* K2Zr(BO3)2 [R-3m], Nb on Zr's site: r2SCAN with HSE06 band edges no. of unpaired electrons for defect charge +1 0.00, no. of unpaired electrons for defect charge 0 1, no. of unpaired electrons for defect charge -1 2
* NbRh [P4/mmm, #123], neutral Va_Nb, under niobium-rich conditions: r2SCAN meta-GGA formation energy of the unrelaxed defect 2.85 eV, Δμ_tot 0.0 μ_B
* bixbyite In2O3, C_O–W_In: HSE06 hybrid DFT (remark: a level of C_O–W_In may be missing) transition level ε(1+/3+) measured from the VBM 1.81 eV, transition level ε(1+/3+) measured down from the CBM 0.79 eV
* Bi3InMo2O12 [C2/c, #15], F_O, crystallographic site 8f, atomic coordinates (0.05, 0.29, 0.53): r2SCAN with HSE06 band edges (remark: further charges may be stable) zero-phonon transition energy for hole capture by the q = 0 defect 2.94 eV, relaxation energy for hole capture in charge state 0 0.81 eV, mean phonon energy ħω for hole capture at q = 0 78 meV, HR factor S, lower limit (h⁺ capture, charge state 0) 10.4, classical energy barrier for hole capture by multiphonon emission at charge 0 1.39 eV, peak emission energy Eem for hole capture at charge 0 (if radiative) 2.13 eV
* wurtzite BeO, Zr_i diffusion, q = +4: HSE06 hybrid DFT (remark: In r2SCAN a form with the displaced host atom further from the guest, or the host further rearranged, lies up to 0.1 eV below the lowest compact form) three-dimensional migration energy 1.98 eV
* monoclinic ZrO2 [P21/c, #14], Si_Zr–F_i: PBE0 (remark: Si_Zr–F_i(+1) can rearrange into a lower defect; the host may rearrange around Si_Zr–F_i(0); Si_Zr–F_i can rearrange into a lower defect; the host may rearrange around Si_Zr–F_i(+1)) transition level ε(0/1+) measured from the VBM 0.83 eV
* KCu2(SO4)2(OH)2 [C2/m, #12], (20-1) slab, O-terminated, with SO and H beneath: r2SCAN meta-GGA surface formation energy 0.36 J m-2
* Na2SnBr6 [P-31m, #162]: HSE06 hybrid DFT calculated monolayer band gap 3.51 eV
* tetragonal LaVO4 [I41/amd], La migration by the interstitial mechanism, charge: 3, path: the easiest: HSE06 on a learned potential's paths activation energy for migration 0.07 eV
* ordered PbZr0.25Ti0.75O3 [I4mm, #107], N_O, crystallographic site 8d, x/a = 0.25, y/b = 0, z/c = 0.82: r2SCAN with HSE06 band edges transition level ε(0/1+) measured from the VBM 0.64 eV, transition level ε(0/1+) measured down from the CBM 2.69 eV, transition level ε(1-/0) measured from the VBM 0.72 eV, transition level ε(1-/0) measured down from the CBM 2.60 eV
* β-Ga2O3 [C2/m, #12], H_i: HSE06 hybrid DFT transition level ε(0/1+) measured from the VBM 4.18 eV, transition level ε(0/1+) measured down from the CBM 0.03 eV
* orthorhombic RhSi, (001) slab, Si-terminated, with Rh beneath: r2SCAN meta-GGA surface formation energy 2.26 J m-2
* AgBi3O2(PO4)2 [P1], Pb on Bi's site, site 1a at 0.18 0.59 0.07: r2SCAN with HSE06 band edges (remark: further charges may be stable) transition level ε(1-/0) measured from the VBM 1.11 eV, transition level ε(1-/0) measured down from the CBM 2.61 eV
* BiInO4 [Cmmm, #65], Bi–In antisite pair, charge: 0: r2SCAN meta-GGA formation energy of a close antisite pair 0.68 eV
* NdBi2O4I [P4/mmm, #123], Va_I: HSE06 hybrid DFT (remark: 4f levels left out) transition level ε(0/1+) measured from the VBM 2.04 eV, transition level ε(0/1+) measured down from the CBM 0.00 eV
* Bi3(TeO6)(BO3) [P63, #173], Te_Bi, under the most favorable growth conditions for the defect: r2SCAN with HSE06 band edges charge-state +1 formation energy (EF at the VB maximum) -1.33 eV, charge-state 0 formation energy (EF at the VB maximum) 1.73 eV, charge-state -1 formation energy (EF at the VB maximum) 4.47 eV, charge-state -2 formation energy (EF at the VB maximum) 7.56 eV, charge-state -3 formation energy (EF at the VB maximum) 9.87 eV